Simulation summary

r2SCAN+D3(BJ) predicts that CrO<sub>3</sub> (space group Ama2, no. 40) (ε_[100] = +1%, uniaxial) has an E(ε) − E(0) of 0.345 meV per atom and an applied uniaxial stress (σ > 0 for tension) of 0.975 GPa.
LDA predicts that Zn<sub>4</sub>GeSi<sub>3</sub>N<sub>8</sub> (space group P-4, no. 81) (+0.8% (110) biaxial strain) has an electron effective mass of 0.31 m₀.
MACE-MPA-0 (machine-learned potential) gives HfFe2C (space group Fm-3m) a lowest ω<sub>opt</sub>(Γ) (< 0 if imaginary) of -362.8 cm^-1.
LDA predicts that WAl<sub>5</sub> (space group P6<sub>3</sub>22, no. 182) has a density of electronic states g(E) within roughly 0.4 eV on either side of the Fermi level of 0.174 states/eV per atom.
When unstrained MgTiO3 (R-3) is measured, the density is 3.91 g/cm³ (single crystal, synthetic crystals, specific gravity). r2SCAN gives MgTiO<sub>3</sub> (space group C2/m, no. 12) (+2% (001) biaxial strain) a lattice parameter along the a axis of 11.38 angstrom, a unit-cell edge length b of 3.008 angstrom, a c-axis lattice parameter of 6.481 angstrom, a crystal density of 3.738 g/cm3, a mean distance to the closest neighbouring atom of 1.904 angstrom and a smallest first-neighbour distance of oxygen of 1.767 angstrom.
LAK predicts that ordered Sc<sub>0.5</sub>Ga<sub>0.5</sub>N (space group P4/mmm, no. 123) has a mean atomic volume of 10.8 Å³/atom.
RPBE predicts that Li<sub>2</sub>MnF<sub>6</sub> (space group P4<sub>2</sub>/mnm, no. 136) (-0.8% (001) biaxial strain) has a magnetic moment of 0.33 μB per atom.
PET-OMat-S (machine-learned potential) gives FeNiSi<sub>4</sub> (space group P4/mmm, no. 123) a lowest ω<sub>opt</sub>(Γ) (< 0 if imaginary) of 145.7 cm^-1.
LDA predicts that RhPt (space group R-3m, no. 166) (biaxially strained by +1.6% in the (0001) plane, cell otherwise fixed) has a calculated band gap of 0.00 eV.
HSE06@PBE gives GeSiO4 (space group F-43m) a calculated lowest direct bandgap of 6.232 eV.
LDA gives LaLuY2O6 (space group Pm) (-3% uniaxial strain along [010]) (remark: doubtful) a harmonic mean of the directional hole effective masses of 1.114 m₀.
HSE06@PBE predicts that a sheet of InSe has a valence band maximum below the vacuum level of 5.77 eV.
Measurements on BaSnO3 (cubic perovskite, Pm-3m) find a highest zone-centre phonon of 723 cm⁻¹ (single crystal, LO3 mode, flux-grown, far-IR spectroscopy). rigid-ion Morse (force field) predicts that cubic BaSnO<sub>3</sub> (ε_[110] = +1.5%, uniaxial) (remark: without LO-TO splitting) has an ω<sub>max</sub>(Γ) of 672 cm^-1.
r2SCAN gives CPb9 (space group I-4) a formation energy per atom of 0.36 eV/atom.
MACE-MPA-0 (machine-learned potential) gives Y<sub>2</sub>TaNbO<sub>8</sub> (space group C2, no. 5) (ε_[010] = +3%, uniaxial) a mean atomic volume of 13.0 Å³/atom.
PBEsol gives ordered Hg<sub>0.5</sub>Zn<sub>0.5</sub>S (space group P3m1, no. 156) a c<sub>13</sub> of 47.61 GPa, a c<sub>33</sub> of 128.3 GPa, a c<sub>44</sub> of 19.88 GPa, a ν<sub>VRH</sub> of 0.348, a polycrystalline longitudinal elastic wave velocity v<sub>l</sub> of 3.948 km/s and a transverse acoustic velocity v<sub>T</sub> in polycrystalline form of 1.907 km/s.